Calculated properties

Compound & System & Theory & Remark & O 1s BE shift vs. mean O BE of the defect-free film [eV] \\
\hline
amorphous InGaZnO4 of low density (4.75 g/cm³) & O atom (neighbours Ga at 1.84 Å (which has 3 O), In at 2.12 Å (5 O), In at 2.13 Å (6 O); 2.94 Å from the defect) at an O vacancy (charge 0; the missing O was bonded to 2 Ga and 1 Zn; nearest metals Zn at 1.3 Å, Ga at 1.6 Å, Ga at 1.7 Å, Ga at 3.5 Å and In at 3.8 Å) & HSE06 ΔSCF on r2SCAN geometries & not checked against measurements; a learned potential made the glass & -0.11 \\